Calculated properties

Calculations on C4H7N5O in No. 2 with r2SCAN+rVV10 shifted to the HSE06 gap yield a refractive index at long wavelengths of 1.74, an electronic permittivity of 3.03, a refractive index at 589 nm of 1.78, a birefringence at long wavelengths of 0.439, a birefringence at 589 nm of 0.484 and a Abbe number of 26.
With r2SCAN shifted to the HSE06 gap, we obtain for BaCu2S2 in Fddd a refractive index at long wavelengths of 2.71, an electronic permittivity of 7.36, a refractive index at 589 nm of 3.13, a birefringence at long wavelengths of 0.186, a birefringence at 589 nm of 0.356 and an onset of direct absorption at 1 per μm of 2.17 eV.
With r2SCAN+U shifted to the HSE06 gap, we obtain for AlMgO4V in No. 74 a refractive index at long wavelengths of 1.86, an electronic permittivity of 3.46, a refractive index at 589 nm of 1.89, a birefringence at long wavelengths of 0.076, a birefringence at 589 nm of 0.086 and a Abbe number of 35.
Calculations on CeCs3Er2S6 in No. 12 with r2SCAN+rVV10 shifted to the HSE06 gap yield a refractive index at long wavelengths of 2.02, an electronic permittivity of 4.08, a refractive index at 589 nm of 2.07, a birefringence at long wavelengths of 0.049, a birefringence at 589 nm of 0.056 and a Abbe number of 27.
With r2SCAN shifted to the HSE06 gap, we obtain for BiO6SbTi in No. 149 a refractive index at long wavelengths of 2.23, an electronic permittivity of 4.95, a refractive index at 589 nm of 2.31, a birefringence at long wavelengths of 0.037, a birefringence at 589 nm of 0.030 and a Abbe number of 19.
With r2SCAN shifted to the HSE06 gap, we obtain for Ti2O(AsO4)2·H2O in C2 a refractive index at long wavelengths of 1.92, an electronic permittivity of 3.67, a refractive index at 589 nm of 1.96, a birefringence at long wavelengths of 0.039, a birefringence at 589 nm of 0.046 and a Abbe number of 27.
With r2SCAN+rVV10 shifted to the HSE06 gap, we obtain for AsGeKSe3 in No. 11 a refractive index at long wavelengths of 3.49, an electronic permittivity of 12.2, a refractive index at 589 nm of 3.80, a birefringence at long wavelengths of 1.085, a birefringence at 589 nm of 1.087 and an onset of direct absorption at 1 per μm of 1.25 eV.
With r2SCAN+rVV10 shifted to the HSE06 gap, we obtain for BrO2RbS in No. 59 a refractive index at long wavelengths of 1.96, an electronic permittivity of 3.83, a refractive index at 589 nm of 2.24, a birefringence at long wavelengths of 0.660, a birefringence at 589 nm of 1.225 and an onset of direct absorption at 1 per μm of 2.71 eV.
With r2SCAN shifted to the HSE06 gap, we obtain for Br2EuH2O2Sr in No. 8 a refractive index at long wavelengths of 1.76, an electronic permittivity of 3.10, a refractive index at 589 nm of 1.80, a birefringence at long wavelengths of 0.042, a birefringence at 589 nm of 0.052 and an onset of direct absorption at 1 per μm of 3.14 eV.
Calculations on AlAsGaP in No. 160 with r2SCAN shifted to the HSE06 gap yield a refractive index at long wavelengths of 2.92, an electronic permittivity of 8.52, a refractive index at 589 nm of 3.23, a birefringence at long wavelengths of 0.016, a birefringence at 589 nm of 0.011 and an onset of direct absorption at 1 per μm of 2.26 eV.
Calculations on K2Fe(SO4)2·2H2O in No. 2 with r2SCAN+U shifted to the HSE06 gap yield a refractive index at long wavelengths of 1.58, an electronic permittivity of 2.50, a refractive index at 589 nm of 1.59, a birefringence at long wavelengths of 0.022, a birefringence at 589 nm of 0.023 and a Abbe number of 70.
Calculations on Cl2CuSe6 in No. 2 with r2SCAN+rVV10 shifted to the HSE06 gap yield a refractive index at long wavelengths of 2.77, an electronic permittivity of 7.65, a refractive index at 589 nm of 2.75, a birefringence at long wavelengths of 0.726, a birefringence at 589 nm of 0.972 and an onset of direct absorption at 1 per μm of 1.44 eV.
Calculations on KPbB5O9 in P21/c with r2SCAN shifted to the HSE06 gap yield a refractive index at long wavelengths of 1.67, an electronic permittivity of 2.80, a refractive index at 589 nm of 1.69, a birefringence at long wavelengths of 0.036, a birefringence at 589 nm of 0.038 and a Abbe number of 49.
Calculations on C12H34Cl2N4O2P2Pt in No. 2 with r2SCAN+rVV10 shifted to the HSE06 gap yield a refractive index at long wavelengths of 1.69, an electronic permittivity of 2.84, a refractive index at 589 nm of 1.71, a birefringence at long wavelengths of 0.032, a birefringence at 589 nm of 0.031 and a Abbe number of 42.
Calculations on CuNpO8Te2 in No. 2 with r2SCAN+rVV10 shifted to the HSE06 gap yield a refractive index at long wavelengths of 2.17, an electronic permittivity of 4.72, a refractive index at 589 nm of 2.27, a birefringence at long wavelengths of 0.293, a birefringence at 589 nm of 0.331 and a Abbe number of 15.
Calculations on Be2F8RbV in No. 148 with r2SCAN+U shifted to the HSE06 gap yield a refractive index at long wavelengths of 1.41, an electronic permittivity of 1.99, a refractive index at 589 nm of 1.42, a birefringence at long wavelengths of 0.001, a birefringence at 589 nm of 0.002 and a Abbe number of 86.